- LuAl3C3 (space group P6_3/mmc): TASK calculated TASK band gap indirectness (E_dir − Eg) 1.23 eV